Calculated properties

Si(100)-2×1 surface saturated with H–Si–Si–OH dimers, all oriented the same way within a row, Cl atom (in Cl2HSi; bonded to Si; one of 2 alike) of reacted SiHCl3 (split into Cl2H2OSi (with OH from the slab, with no bond to the surface) and Cl (on Si)), adsorbed at a surface density of 0.85 × 10¹⁴ per cm² by r2SCAN+rVV10 (remark: other products may be lower) -> bond length Cl-Si 2.04 Å, height above the adsorbate-free surface's top heavy atom 2.5 Å
amorphous SiO2 with 4.1 OH per nm², Cl atom (in Cl3Si; bonded to Si; one of 3 alike) of the adsorbed product of the step O-H* + Si(nPr)Cl3 → O-SiCl3* + C3H8, coverage 0.69 per nm² by r2SCAN+rVV10 (remark: one small patch, and a learned potential made the glass; the surface is metastable, as it has a lower form; the product may have lower forms) -> bond length Cl-Si 2.02 Å, height above the adsorbate-free surface's top heavy atom 2.1 Å
O-precovered Ru(0001) (0.25 ML, hcp sites, 2×2), Cl atom (in Cl2Si; bonded to Si, and to Ru of the surface) of reacted SiCl4 (split into Cl2Si (on O and Ru) and 2 × Cl (on Ru)), adsorbed at a surface density of 0.99 × 10¹⁴ per cm² by r2SCAN+rVV10 (remark: other products may be lower) -> bond length Cl-Si 2.21 Å, bond length Cl-Ru (to the surface) 2.54 Å, height above the adsorbate-free surface's top heavy atom 1.3 Å